DFT results

When Pd$_5$HgSe in P4/mmm is calculated with r²SCAN, the field gradient Vzz (Hg) is -0.79 ×10²¹ V/m², the field gradient's asymmetry (Hg) is 0.00, the quadrupole coupling size (Hg) is 7.35 MHz and the highest NQR line (Hg) is 3.67 MHz.
We ran r²SCAN on Sc3IrZn3Ge2 in P-62m and found that its field gradient Vzz (Ir) is 3.76 ×10²¹ V/m² and its field gradient's asymmetry (Ir) is 0.00.
We ran r²SCAN on Sr$_5$Pd$_2$Ge in I4/mcm and found that its field gradient Vzz (Pd) is -7.37 ×10²¹ V/m², its field gradient's asymmetry (Pd) is 0.14, its quadrupole coupling size (Pd) is 118 MHz, its highest NQR line (Pd) is 35.1 MHz, its field gradient Vzz (Ge) is 1.52 ×10²¹ V/m² and its field gradient's asymmetry (Ge) is 0.00.
When Ba$_2$GaGeAs in P2$_1$/m is calculated with r2SCAN+rVV10, the field gradient Vzz (Ge) is 3.81 ×10²¹ V/m².
When BaPtZnIn$_2$ in P4/nmm is calculated with r²SCAN, the field gradient Vzz (Pt) is -7.88 ×10²¹ V/m² and the field gradient's asymmetry (Pt) is 0.00.
We ran r²SCAN on Y$_3$IrSn$_2$ in Pnma and found that its field gradient Vzz (Ir) is 40.8 ×10²¹ V/m², its field gradient's asymmetry (Ir) is 0.06, its quadrupole coupling size (Ir) is 806 MHz and its highest NQR line (Ir) is 403 MHz.
We ran r²SCAN on Pt$_2$CuSn in I4/mmm and found that its field gradient Vzz (Pt) is 12.3 ×10²¹ V/m² and its field gradient's asymmetry (Pt) is 0.00.
We ran r²SCAN on CaMgPt$_4$ in F$\bar{4}$3m and found that its field gradient Vzz (Pt) is -24.2 ×10²¹ V/m² and its field gradient's asymmetry (Pt) is 0.00.
When Ca$_3$Ir in Pnma is calculated with r²SCAN, the field gradient Vzz (Ir) is 8.79 ×10²¹ V/m², the field gradient's asymmetry (Ir) is 0.08, the quadrupole coupling size (Ir) is 173 MHz and the highest NQR line (Ir) is 86.8 MHz.
We ran r²SCAN on AuSc$_2$NpO$_8$ in C2/m and found that its field gradient Vzz (Au) is 1.92 ×10²¹ V/m², its field gradient's asymmetry (Au) is 0.81, its quadrupole coupling size (Au) is 25.4 MHz and its highest NQR line (Au) is 14.0 MHz.
We ran r²SCAN on ZrPt in Pnma and found that its field gradient Vzz (Pt) is 28.8 ×10²¹ V/m² and its field gradient's asymmetry (Pt) is 0.12.
We ran r²SCAN on Pd$_8$AuAl$_2$ in Immm and found that its field gradient Vzz (Au) is 2.94 ×10²¹ V/m², its field gradient's asymmetry (Au) is 0.88, its quadrupole coupling size (Au) is 38.9 MHz and its highest NQR line (Au) is 21.9 MHz.
When ScPtAu$_2$ in I4/mmm is calculated with r²SCAN, the field gradient Vzz (Au) is -5.19 ×10²¹ V/m², the field gradient's asymmetry (Au) is 0.00, the quadrupole coupling size (Au) is 68.6 MHz and the highest NQR line (Au) is 34.3 MHz.
We ran r²SCAN on La$_4$Cu in I4/m and found that its field gradient Vzz (La) is 7.07 ×10²¹ V/m², its field gradient's asymmetry (La) is 0.01, its quadrupole coupling size (La) is 35.2 MHz, its highest NQR line (La) is 7.55 MHz, its field gradient Vzz (Cu) is 0.72 ×10²¹ V/m² and its quadrupole coupling size (Cu) is 3.83 MHz.
When Cs$_4$SrHg$_3$F$_{12}$ in Im$\bar{3}$m is calculated with r²SCAN, the field gradient Vzz (Hg) is -5.59 ×10²¹ V/m².
We ran r2SCAN+rVV10 on NaGaPo$_2$ in I4/mcm and found that its field gradient Vzz (Ga) is -0.30 ×10²¹ V/m².